{"formula": "Ti substituting for Sc at the Σ5 (310)[001] symmetric tilt grain boundary in L12 Al3Sc", "case": "one solute atom per 1.06 nm²", "xc": "r²SCAN", "remark": "not checked against measurements", "segregation energy at the most stable site, relative to a substitutional site in bulk Al3Sc (negative = favorable segregation) [eV]": -0.25}